NbRhZn (space group No. 44) | DFT-r2SCAN | states at the Fermi level per eV per atom of its element (Nb 4d): 0.94 | states at the Fermi level per eV per atom of its element (Rh 4d): 0.39 | states at the Fermi level per eV per atom of its element (Zn 3d): 0.018
HfFeAs (space group No. 62) | DFT-r2SCAN | states at the Fermi level per eV per atom of its element (Hf 5d): 0.43 | states at the Fermi level per eV per atom of its element (Fe 3d): 0.61 | states at the Fermi level per eV per atom of its element (As 4s): 0.009 | states at the Fermi level per eV per atom of its element (As 4p): 0.063
Cu$_{3}$Sn$_{3}$S$_{8}$ (space group No. 166) | DFT-r2SCAN | states at the Fermi level per eV per atom of its element (Cu 3d): 0.48 | states at the Fermi level per eV per atom of its element (Sn 5s): 0.015 | states at the Fermi level per eV per atom of its element (Sn 5p): 0.012 | states at the Fermi level per eV per atom of its element (S 3p): 0.24
Ba6Bi2PS (space group P21/c) | r2SCAN+rVV10 | states at the Fermi level per eV per atom of its element (Ba 5d): 0.47 | states at the Fermi level per eV per atom of its element (Bi 6s): 0.016 | states at the Fermi level per eV per atom of its element (Bi 6p): 0.12 | states at the Fermi level per eV per atom of its element (P 3p): 0.057 | states at the Fermi level per eV per atom of its element (S 3p): 0.028
YGaGe (space group No. 156) | DFT-r2SCAN | states at the Fermi level per eV per atom of its element (Y 4d): 0.17 | states at the Fermi level per eV per atom of its element (Ga 4s): 0.030 | states at the Fermi level per eV per atom of its element (Ga 4p): 0.084 | states at the Fermi level per eV per atom of its element (Ge 4s): 0.026 | states at the Fermi level per eV per atom of its element (Ge 4p): 0.055
HgBePO$_{4}$ (space group No. 33) | DFT-r2SCAN | states at the Fermi level per eV per atom of its element (Hg 5d): 0.012 | states at the Fermi level per eV per atom of its element (P 3p): 0.001 | states at the Fermi level per eV per atom of its element (O 2p): 0.019
ErV$_{2}$Ga$_{4}$ (space group No. 139) | DFT-r2SCAN | states at the Fermi level per eV per atom of its element (Er 5d): 0.83 | states at the Fermi level per eV per atom of its element (V 3d): 0.77 | states at the Fermi level per eV per atom of its element (Ga 4s): 0.025 | states at the Fermi level per eV per atom of its element (Ga 4p): 0.19
Nb$_{6}$GeSb (space group No. 200) | DFT-r2SCAN | states at the Fermi level per eV per atom of its element (Nb 4d): 1.43 | states at the Fermi level per eV per atom of its element (Ge 4s): 0.038 | states at the Fermi level per eV per atom of its element (Ge 4p): 0.23 | states at the Fermi level per eV per atom of its element (Sb 5s): 0.030 | states at the Fermi level per eV per atom of its element (Sb 5p): 0.17
Sc3ZnAl3 (space group Imm2) | DFT-r2SCAN | states at the Fermi level per eV per atom of its element (Sc 3d): 1.01 | states at the Fermi level per eV per atom of its element (Zn 3d): 0.017 | states at the Fermi level per eV per atom of its element (Al 3p): 0.24
ScFe4P2 (space group P42/mnm) | DFT-r2SCAN | states at the Fermi level per eV per atom of its element (Sc 3d): 0.34 | states at the Fermi level per eV per atom of its element (Fe 3d): 0.82 | states at the Fermi level per eV per atom of its element (P 3p): 0.23
YNiAl (space group No. 189) | DFT-r2SCAN | states at the Fermi level per eV per atom of its element (Y 4d): 0.87 | states at the Fermi level per eV per atom of its element (Ni 3d): 0.50 | states at the Fermi level per eV per atom of its element (Al 3p): 0.67
La$_{2}$NiSi$_{3}$ (space group No. 191) | DFT-r2SCAN | states at the Fermi level per eV per atom of its element (La 5d): 0.79 | states at the Fermi level per eV per atom of its element (La 4f): 0.078 | states at the Fermi level per eV per atom of its element (Ni 3d): 0.50 | states at the Fermi level per eV per atom of its element (Si 3p): 0.26
La$_{5}$Ir$_{19}$P$_{12}$ (space group No. 189) | DFT-r2SCAN | states at the Fermi level per eV per atom of its element (La 5d): 0.36 | states at the Fermi level per eV per atom of its element (La 4f): 0.047 | states at the Fermi level per eV per atom of its element (Ir 5d): 0.49 | states at the Fermi level per eV per atom of its element (P 3p): 0.14
CaPtAu (space group No. 74) | DFT-r2SCAN | states at the Fermi level per eV per atom of its element (Ca 3d): 0.16 | states at the Fermi level per eV per atom of its element (Pt 5d): 0.18 | states at the Fermi level per eV per atom of its element (Au 5d): 0.065
MnCrO$_{4}$ (space group No. 13) | r2SCAN+U | states at the Fermi level per eV per atom of its element (Mn 3d): 0.023 | states at the Fermi level per eV per atom of its element (Cr 3d): 0.19 | states at the Fermi level per eV per atom of its element (O 2p): 0.087
La$_{5}$Cu$_{4}$AuAl$_{15}$ (space group No. 107) | DFT-r2SCAN | states at the Fermi level per eV per atom of its element (La 5d): 0.48 | states at the Fermi level per eV per atom of its element (La 4f): 0.056 | states at the Fermi level per eV per atom of its element (Cu 3d): 0.057 | states at the Fermi level per eV per atom of its element (Au 5d): 0.055 | states at the Fermi level per eV per atom of its element (Al 3p): 0.19